Calculations on a Pd<sub>i</sub> center in inverse spinel zinc orthostannate (P4<sub>1</sub>22) with DFT-HSE06 yield a distance from the Pd atom to its nearest neighbour, O (charge +4) of 1.99 Å, a distance from the Pd atom to its nearest neighbour, O (charge +3) of 2.02 Å, a distance from the Pd atom to its nearest neighbour, O (charge +2) of 2.12 Å, a distance from the Pd atom to its nearest neighbour, O (charge +1) of 1.99 Å and a distance from the Pd atom to its nearest neighbour, O (charge 0) of 1.98 Å.
Calculations on a Pd<sub>Al</sub> center in rhombohedral perovskite lanthanum aluminate with DD-RSH-CAM yield a distance from the Pd atom to its nearest neighbour, O (charge -3) of 2.06 Å and a displacement of the Pd atom from the lattice site (charge -3) of 0.99 Å.